BaMoS4 in I41/a was studied in GGA-PBEsol, where its D_calc equals 3.682 g/cm³, its average nearest-neighbour interatomic distance equals 2.351 Å, its unit-cell edge length a equals 6.337 Å, its c-axis length equals 16.24 Å and its d_avg (S site to first-shell neighbours) equals 2.184 Å.

Ag2BiAsSnS6 in P312 was studied in r²SCAN, where its D_calc equals 5.565 g/cm³, its average nearest-neighbour interatomic distance equals 2.666 Å, its unit-cell edge length a equals 6.544 Å, its c-axis length equals 6.523 Å and its average of the 11 shortest interatomic distances from the Ag site equals 3.156 Å.

LiInF2 in P4/mmm was studied in GGA-PBE, where its D_calc equals 3.863 g/cm³, its average nearest-neighbour interatomic distance equals 2.495 Å, its unit-cell edge length a equals 3.710 Å, its c-axis length equals 4.990 Å and its average of the 6 shortest interatomic distances from the In site equals 2.580 Å.

Within GGA-PBEsol, Ca2SiO4 in P63mc is found to have a D_calc of 2.979 g/cm³, an average nearest-neighbour interatomic distance of 1.774 Å, a unit-cell edge length a of 5.438 Å, a c-axis length of 7.497 Å and a shortest distance between calcium and a neighbouring atom of 2.002 Å. In experiments on Ca2SiO4 (P63mc), the density is 3.053 g/cm³ (α, single crystal, single-crystal diffraction) and a = 5.419, c = 7.023 Å (α).